amorphous Ga-Zn oxide (Ga:Zn = 1:5), Zn atom (neighbours O at 1.97, 1.98 and 2.00 Å; H at 1.68 Å; nearest metal Ga at 3.12 Å; 1.68 Å from the defect) at an O vacancy holding one H (charge +1; as H on metal; the missing O was bonded to 1 Ga and 3 Zn; nearest metals Zn at 1.7 Å, Zn at 2.1 Å, Zn at 2.2 Å, Ga at 3.0 Å and Zn at 3.4 Å) / LAK ΔSCF on r²SCAN geometries (remark: not checked against measurements; a learned potential made the glass; without the cell's charged background, about 0.2 eV higher per unit of positive charge) / zinc 2p core-level binding energy minus its mean value in the film without defects: 0.23 eV
non-crystalline In-Zn oxide of metal composition In:Zn = 1:5, Zn atom (neighbours O at 1.92, 1.95 and 1.98 Å; H at 1.76 Å; nearest metal Zn at 2.73 Å; 1.76 Å from the defect) at an O vacancy holding one H (charge +1; as H on metal; the missing O was bonded to 4 Zn; nearest metals Zn at 1.9 Å, Zn at 2.0 Å, Zn at 2.0 Å, Zn at 2.6 Å and In at 3.0 Å) / HSE06 ΔSCF on r²SCAN geometries (remark: not checked against measurements; a learned potential made the glass; without the cell's charged background, about 0.2 eV higher per unit of positive charge) / zinc 2p core-level binding energy minus its mean value in the film without defects: 0.41 eV
non-crystalline In-Zn oxide of metal composition In:Zn = 1:2, Zn atom (neighbours O at 1.99, 2.00, 2.04, 2.10 and 2.29 Å; nearest metal Zn at 2.57 Å), defect-free, quenched sample 6 / r²SCAN ΔSCF (remark: not checked against measurements; a learned potential made the glass) / zinc 2p core-level binding energy minus its mean value in the film without defects: -0.01 eV
amorphous In-Ga-Zn-O (In:Ga:Zn = 3:2:1), nearest metal to an H on metal at an O vacancy holding one H (charge -1; with two electrons trapped on metals) / LAK ΔSCF on r²SCAN geometries (remark: not checked against measurements; a learned potential made the glass; without the cell's charged background, about 0.2 eV higher per unit of positive charge; most sites may ionize in a larger cell; some sites include a lasting rearrangement of the glass; most sites are probably less stable than at charge +1) / Zn 2p core-level shift (CLS) from the mean Zn 2p BE of the defect-free film, maximum across the 4 sites that are Zn: 0.43 eV
amorphous Ga-Zn oxide (Ga:Zn = 1:2), Zn atom (neighbours O at 1.92, 1.95 and 2.06 Å; H at 1.59 Å; nearest metal Zn at 2.82 Å; 1.59 Å from the defect) at interstitial H (charge -1; as H on metal; nearest metals Zn at 1.6 Å, Zn at 1.7 Å, Ga at 2.5 Å, Zn at 2.9 Å and Zn at 2.9 Å) / HSE06 ΔSCF on r²SCAN geometries (remark: not checked against measurements; a learned potential made the glass; usually not the lowest form at this charge; includes a lasting rearrangement of the glass; without the cell's charged background, about 0.2 eV higher per unit of positive charge) / zinc 2p core-level binding energy minus its mean value in the film without defects: -0.24 eV